Computed values

Compound, Symmetry, Case, Theory, Result
strontium calcium sulfide (SrCa₄S₅), #12, "(110) slab, 11.4 Å film", HSE06 hybrid DFT, calculated minimum direct band gap 2.913 eV
ZrNi2Si6, Immm, -, r2SCAN meta-GGA, average DOS within approximately ±0.4 eV of the Fermi level 0.380 states/eV per atom